YAl3N4 in Cm, W on Y's site, an ordered alloy by DD-RSH-CAM → shortest W–N separation, defect charge 0 1.94 angstrom, off-center distance of the W dopant, charge state 0 0.24 angstrom